Compound	Case	Functional	Remark	Infrared intensity (per cell, field normal to the surface) [km/mol]
α-cristobalite SiO2(101) with 4.9 single silanols per nm²	band of the O-H stretch of OH bonded to Hf (the 2nd highest in wavenumber of 3 such; one mode per cell) at the reacting site before the step Hf-O-H* + HfCl4 → Hf-O-HfCl3* + HCl (earlier: HfCl4 binds at O-H and loses Cl as HCl, then H2O replaces the grafted group's Cl with OH, releasing HCl (three times)), 1.6 nm² cell	DFT (PBEsol)	not checked against measurements	0.8
otherwise hydrogen-covered silicon (110) face	band of the torsion of SiH bonded to Si (mixed with the bend of H bonded to two Si; one mode per cell) at the reacting site after the step SiH3* → SiH* + H2(g) (at two bonded surface atoms (Si-SiH3 and Si-H)), in-plane cell area of 1.3 nm²	rev-vdW-DF2	not checked against measurements; the product may have lower forms	1.9